Simulation summary

Crystal & System & Theory & Remark & Result \\
\hline
interstitial H near the interface of amorphous HfO2 on amorphous In3GaZn2O8 & 6.3 Å into the amorphous In3GaZn2O8 from interface 1, bonded to 1 O at charge +1, bonded to 2 In at charge -1 & r2SCAN meta-GGA & one site in one model; one charge is only metastable; the same calculation in HSE06 missed its lab check & +1/0 CTL referenced to the VBM of amorphous In3GaZn2O8 3.87 eV \\
a-Al2O3/a-In3GaZn2O8 interface with a nearby oxygen vacancy & site with 1 Ga, 1 In and 1 Zn neighbors in amorphous In3GaZn2O8, 1.1 Å away from interface 1 & HISS & one site in one model; one charge is only metastable; the glass itself may hold the carrier; includes a wider rearrangement of the stack; not converged with the cell's size; a lower structure may be missing; the same calculation in HSE06 missed its lab check & +2/+1 CTL referenced to the VBM of amorphous In3GaZn2O8 3.87 eV; +2/0 CTL referenced to the VBM of amorphous In3GaZn2O8 3.60 eV \\